Simulation summary

Ti-Ag compound TiAg (space group P4/nmm), (100) facet, 5.7 Å thin film by r²SCAN → surface formation energy 1.80 J/m²
Ge2NCl (space group Pmn21), sheet, 2 layers by rev-vdW-DF2 → mean nearest-neighbor separation 2.151 Å, thickness d from the bottommost to the topmost atom 17.82 Å, mean interlayer d-spacing 10.13 Å
Sn2SSeTe2 (space group P3m1) by optB88-vdW → mean density of states in a window of roughly ±0.4 eV centred on E_F 0.382 states/eV per atom
cubic ReO3 (space group Pm-3m) by PBEsol (remark: doubtful) → mean density of states in a window of roughly ±0.4 eV centred on E_F 0.251 states/eV per atom
CaBe2Ge2 (space group P4/nmm), (100) surface, 8.1 Å film by PBE+D3(BJ) (remark: doubtful: the k-mesh, or the interpolation on it, may be too coarse) → mean density of states in a window of roughly ±0.2 eV centred on E_F 0.290 states/eV per atom
InGaAl2O6 (space group R3), neutral In-on-Ga antisite, 40-atom cell by PBEsol → avg. 1NN radial relaxation around the defect (+ outward, − inward) 0.105 Å, maximum change in position of a host atom 0.166 Å
(11-20)-oriented NiMnSeTe surface (space group P3m1), 5.8 Å thin film by PBE → electron work function 4.93 eV
(100)-oriented TeO2 surface (space group P43212), 9.6 Å thin film by PBE → calculated band gap 2.63 eV [lab value: bulk TeO2 (α, P41212): optical gap 3.75 eV]
ordered Sn0.25Ge0.75Te (space group Cm), neutral tin-site vacancy, supercell size: 32 atoms by PBEsol → calculated widest band gap in the vicinity of the Fermi level 0.224 eV, calculated electronic gap between occupied and empty levels 0.000 eV
Ni2Al5 (space group C2/m) by revPBE → calculated band gap 0.00 eV
ordered GaAs0.5Sb0.5 (space group R3m) by r²SCAN (remark: doubtful) → mean density of states in a window of roughly ±0.4 eV centred on E_F 0.028 states/eV per atom
TaInP2Br2, 2D sheet by PBE → EA 5.36 eV
ZnSnAs2 (space group P3m1), (11-20) surface, 4.2 Å film by HSEsol → calculated band gap 1.93 eV [lab value: bulk ZnSnAs2 (chalcopyrite, I-42d): band gap 0.73 eV (300 K)]
roquesite (InCuS2), tellurium on the sulfur site, 1 of 16 replaced by PBEsol → unit cell dimension a 5.530 Å, unit-cell edge length c 11.11 Å, average bond length at the dopant site (4 nearest neighbors) 2.639 Å, change in average atomic volume 2.228 %
molybdenum nitride (MoN) (space group P63/mmc) by r²SCAN → formation energy -0.50 eV/atom [lab value: MoN (phase not stated): formation enthalpy -70 kJ/mol]
lanthanum niobium oxide (LaNbO4) (space group I41/a), (001) facet, 8.6 Å thin film by PBE0@PBE → ionization energy 8.42 eV
L11 PtCu (space group R-3m) by PBE → mean density of states in a window of roughly ±0.2 eV centred on E_F 0.440 states/eV per atom, mean carrier speed at the Fermi energy 7.286 10⁵ m/s
GeSi2N4 (space group P21/m) by HSE06@PBE → calculated widest band gap in the vicinity of the Fermi level 5.014 eV, calculated electronic gap between occupied and empty levels 5.014 eV
gallium selenide (GaSe), tin on the gallium site in a sheet, 1 of 18 replaced by PBEsol → calculated widest band gap in the vicinity of the Fermi level 1.589 eV, calculated electronic gap between occupied and empty levels 0.000 eV
Ru3Co (space group C2/m), (001) surface, 9.1 Å film by r²SCAN → mean density of states in a window of roughly ±0.2 eV centred on E_F 1.069 states/eV per atom, spin polarisation of the electronic states near the Fermi level 15.12 %, maximum spin magnetic moment on a single atom 1.694 Bohr magnetons
lithium zinc antimonide (LiZnSb) (space group Cmc21), gallium on the zinc site, 1 of 8 replaced by PBE (remark: doubtful: it includes the strain energy of another functional's geometry) → substitution energy E_sub 0.39 eV
MgZnSn2O6 (space group R3) by MACE-MPA-0 (machine-learned potential) → mean atomic volume 11.8 Å³ per atom
Sb2Se3 (space group Pnma), 2D sheet, 1L nanosheet by HSE06@PBE → calculated lowest direct bandgap 1.380 eV [lab value: bulk Sb2Se3 (Pnma): smallest direct gap 1.22 eV]
H2CoO2 (space group C2/m) by HSEsol → calculated electronic gap between occupied and empty levels 3.629 eV, maximum spin magnetic moment on a single atom 2.644 Bohr magnetons